DFT results

Within DFT (r2SCAN), Mg6Ga5N in R-3c, no. 167 is found to have a calculated E_g of 0.00 eV.
Within DFT (r2SCAN), Pd3Au2Ga8 in Cmmm, no. 65 is found to have a real part of the dielectric constant at a wavelength of 633 nm of -9.2 and an ε_2 at 633 nm of 22.
Y3Ag8 in C2/m, no. 12 was studied in DFT (r2SCAN), where its reflectance at 450 nm equals 49 %, its reflectance at 550 nm equals 55 %, its reflectance at 633 nm equals 57 % and its reflectance at 650 nm equals 58 %.
Within DFT (r2SCAN), Ba2PdAl3 in P63/mmc, no. 194 is found to have a volume of 25.5 Å³ per atom.
Within DFT (r2SCAN), cubic silicon pyrophosphate in Pa-3, no. 205 is found to have an average atomic basin volume of silicon from Bader analysis of 2.4 Å3, an average atomic basin volume of phosphorus from Bader analysis of 2.6 Å3 and an average atomic basin volume of oxygen from Bader analysis of 15.0 Å3.
Within DFT (r2SCAN), Mg3In4Sn in C2/m, no. 12 is found to have a volume-normalised absorption cross-section of a small spherical particle in water over 400–700 nm of 9.8 μm²/μm³ and a volume-normalised absorption cross-section of a small spherical particle in water over 700–1350 nm of 1.6 μm²/μm³.
ScTiSn in P4/nmm was studied in DFT (r2SCAN), where its closest Ti–Sn contact distance equals 2.91 angstrom and its closest Sc–Sn contact distance equals 2.96 angstrom.
Within DFT (r2SCAN), Y2RuPtC in P4/mmm, no. 123 is found to have an Y 4d PDOS per atom integrated over occupied states of 1.9, a band center ε_4d − E_F of occupied Y states of -2.66 eV, a Ru 4d PDOS per atom integrated over occupied states of 7.1, a band center ε_4d − E_F of occupied Ru states of -2.52 eV, a Pt 5d PDOS per atom integrated over occupied states of 9.1 and a band center ε_5d − E_F of occupied Pt states of -2.92 eV.